Computed values

- portlandite CaH₂O₂, (0001)-plane biaxial strain: +1.5%, cell clamped out of plane: PBE+D3(BJ) directional harmonic mean hole mass ⟨1/mh*⟩⁻¹ 1.283 m0, E_strained − E_unstrained 1.516 meV/atom, avg. in-plane stress (+ = tension) 1.992 GPa
- Ta₃W₃C₄ in P3m1, trigonal: DFT (PBE) density of states within about 0.4 eV of the Fermi energy 0.416 states/eV per atom